crystal	functional	remark	base-10 logarithm of the forward reaction rate constant in s⁻¹ at 200 °C	base-10 logarithm of the forward reaction rate constant in s⁻¹ at 300 °C	base-10 logarithm of the forward reaction rate constant in s⁻¹ at 400 °C	base-10 logarithm of the per-site reverse rate constant in s⁻¹ at 300 °C and unit coverages
reaction N(CH3)2* → CH3NCH2* + H* on Si-terminated ZrSi2(021) (axes c < a < b)	harmonic transition-state theory on rev-vdW-DF2	this method missed its lab check on barriers	1.1	3.2	4.7	5.0